Computed values

rhombohedral ScHCl (R-3m, rhombohedral) by r²SCAN+rVV10 -> geometric thickness of one layer (without vdW radii) 5.73 angstrom, relaxation strain of the exfoliated layer 0.0 %, interlayer spacing in the crystal 8.78 angstrom, minimum interlayer atom–atom distance 3.65 angstrom